First-principles data

DFT (PBEsol) gives a Ta atom occupying an Al lattice site (TaAl) in B3 AlAs (neutral charge state, spin magnetic moment 2 μB) a distance from Ta to As (the 4 nearest As) of 2.51 Å and a stretching force constant between Ta and As (the 4 nearest As) of 9.1 eV/Å².